First-principles data

AgSb2Au (space group Cmmm) was studied in MS2 (remark: doubtful: it includes the strain energy of another functional's geometry), where its enthalpy of formation equals 0.19 eV per atom.
Within PBEsol, La2AlNiO6 (space group P4/mmm) is found to have an enthalpy of formation of -2.86 eV per atom.
Within PET-OMat-S (machine-learned potential), Ti3Nb5C4 (space group P3m1) is found to have an enthalpy of formation of -0.49 eV per atom.
Within PBE, tetragonal FeMnCaAs$_2$ (space group I-4m2) (remark: doubtful: it includes the strain energy of another functional's geometry) is found to have an enthalpy of formation of -0.49 eV per atom.
Within PBEsol, orthorhombic Ag$_5$AsS$_4$ (space group Cmc2$_1$) is found to have an enthalpy of formation of -0.08 eV per atom.
tetragonal Zr$_3$SrBa$_2$O$_9$ (space group P4/mmm) was studied in r2SCAN, where its enthalpy of formation equals -3.63 eV per atom.
Mn2Co3Ni3 (space group P4mm) was studied in SevenNet-0 (machine-learned potential), where its enthalpy of formation equals -0.01 eV per atom.
tetragonal TiZrCa$_2$O$_6$ (space group P4/mmm) was studied in PBEsol, where its enthalpy of formation equals -3.16 eV per atom.
Within PBEsol, orthorhombic Ti$_2$TaBa$_3$O$_9$ (space group Cmmm) is found to have an enthalpy of formation of -3.18 eV per atom.
Within PBE, orthorhombic GeBi$_2$Se$_2$Te$_2$ (space group Imm2) is found to have an enthalpy of formation of -0.16 eV per atom.
19H-SiC was studied in PBE+D4 (remark: doubtful: it includes the strain energy of another functional's geometry), where its enthalpy of formation equals -0.33 eV per atom. Measurements on SiC (β, cubic, F-43m) find a formation enthalpy of -65.3 kJ/mol (298 K).
LaGaO3 (space group Imma) was studied in PBE, where its enthalpy of formation equals -2.64 eV per atom.